Computed values

crystal & system & theory & remark & result \\
\hline
P at the Σ9 (221)[1-10] symmetric tilt grain boundary in bcc Mo & one solute atom per 0.89 nm² & r2SCAN & not checked against measurements & surface binding energy of the solute relative to a substitutional site in bulk Mo, negative for binding, at the most stable site on either fracture surface -2.80 eV \\
chlorine at the coincidence-lattice interface of molybdenum (110) with the nitrogen-terminated (111) face of TiN & 1 solute per 0.98 nm², 14:13 surface unit cell match, twist angle 0.8°, TiN strain 0.2% and -2.7% & r2SCAN & not checked against measurements; an idealized interface, with no sites tried inside the TiN; the fracture surfaces are metastable & solute segregation energy to the free TiN fracture surface relative to a substitutional site in bulk Mo (negative if bound) -5.24 eV \\
Nb segregant at the coincidence interface between Mo(110) and β-Si3N4(0001) & 1 solute per 1.05 nm², 15:2 surface unit cell match, twist angle 19.5°, Si3N4 strain 3.6% and 1.5% & r2SCAN & not checked against measurements; an idealized interface, with no sites tried inside the Si3N4 & surface segregation energy E_seg^surf relative to substitution in bulk Mo, solute on the Mo fracture surface (negative if bound) -0.19 eV \\